{"formula": "CdHgZn3Se5", "sg": "Imm2", "case": "+1% biaxial strain in the (001) plane", "xc": "mBJ", "electron effective mass [m_0]": 0.17}
{"formula": "CrAu3", "sg": "Pm-3m", "xc": "TM", "magnetic moment [μB/atom]": 1.1}
{"formula": "Ag1 Au1 In1 Pd2", "sg": "R3m", "xc": "HSE06", "calculated energy gap [eV]": 0.0}
{"formula": "Ir1 P1 Sb1", "sg": "P2₁/c", "xc": "SevenNet-0 (machine-learned potential)", "remark": "without LO-TO splitting", "highest phonon wavenumber at q = 0 (without LO–TO splitting) [1/cm]": 354}
{"formula": "Ti", "sg": "Fm-3m", "xc": "GFN1-xTB (tight binding)", "Voigt–Reuss–Hill shear modulus [GPa]": 60.70, "polycrystalline Young's modulus (Hill) [GPa]": 160.7, "elastic modulus C11 [GPa]": 220.3, "elastic modulus C12 [GPa]": 117.5, "elastic modulus C44 [GPa]": 67.86, "ν_H": 0.324, "observed": "Ti (P63/mmc): shear modulus 43.8 GPa (293 K), Young's modulus 110 GPa (annealed), Poisson's ratio 0.31 (polycrystal, 298 K)"}
{"formula": "C₁₀H₈Br₂F₂N₂Pd", "sg": "P-1", "xc": "rVV10", "mean atomic volume [Å³ per atom]": 12}
{"formula": "Cd1 Pb4 Se3 Te2", "sg": "R-3m", "xc": "HSE06", "calculated direct band gap [eV]": 1.123, "orientationally averaged effective hole mass (harmonic average) [m_0]": 0.230}
{"formula": "Cu1 Mn4 Pt2 Zn1", "sg": "C222", "xc": "PBEsol", "mean atomic volume [Å³ per atom]": 13}
{"formula": "Li6PO5I", "sg": "F-43m", "case": "+1% biaxial strain in the (001) plane", "xc": "HSE06", "remark": "doubtful", "orientationally averaged effective hole mass (harmonic average) [m_0]": 2.832}
{"formula": "Ca6 Ge1 O2 Si1", "sg": "P4/mmm", "xc": "PBEsol", "mean atomic volume [Å³ per atom]": 20}
{"formula": "CuScTe2", "sg": "I-42d", "xc": "SevenNet-l3i5 (machine-learned potential)", "minimum optical phonon frequency ω_min at the Γ point (imaginary modes negative) [1/cm]": 39.32}
{"formula": "Ag2 S3 Si1", "sg": "P2₁/c", "case": "+2% (001) biaxial strain", "xc": "PBEsol", "electron effective mass [m_0]": 0.22}